Calculated properties

Crystal, Space group, System, Method, Remark, Result
tetragonal SnO₂ (P42/mnm) with 2.08% of the O atoms replaced by Cl (1.1×10²¹ cm⁻³), -, "periodic array of neutral dopants, at the undoped r2SCAN lattice, site symmetry mm2, no spin-orbit coupling", LAK on r2SCAN geometries, "the same calculation in HSE06 missed its lab check; another form is close in energy, and other methods may prefer it", "Fermi energy EF above the valence-band maximum (VBM) 3.451 eV; increase in the optical gap ΔEg,opt 1.449 eV; optical effective mass of the conduction electrons 0.409 mₑ; bare plasma frequency ωp 1.97 eV"
Ta2Si, I4/mcm, Ta vacancy, RPBE + dilute-defect thermodynamics with r2SCAN vibrations, the same calculation in r2SCAN missed its lab check on diffusion in compounds, "base-10 logarithm of the equilibrium number of defects per lattice site at 400 °C in the stoichiometric compound -18.1; log10 of the equilibrium defect site fraction (per lattice site) at 400 °C, 0.2 at.% Si excess -13.4; log10 of the equilibrium defect site fraction (per lattice site) at 400 °C, 0.2 at.% Ta excess -24.7"
the reaction CH* → C* + H* on Ir(211), -, -, optB88-vdW//rev-vdW-DF2, the same calculation in rev-vdW-DF2 missed its lab check, activation barrier relative to the adsorbed reactant 0.99 eV
polar orthorhombic (Pca21) Hf0.5Zr0.5O2 with Ca on 3.12% of the cation sites and compensating vacancies on 1.56% of the O sites, -, "(111) film at 0% biaxial strain, one quasi-random Zr16Hf15CaO63 cell", r2SCAN+rVV10, -, mean BEC of Ca 2.54 e; mean BEC of Hf 5.22 e; mean BEC of Zr 5.30 e; mean BEC of O -2.63 e